Formula	Symmetry	Theory	Real part of the dielectric function at 633 nm	Imaginary part of the relative permittivity at 633 nm
Sr2Au3Ge	Pmm2, #25	r²SCAN	-2.6	12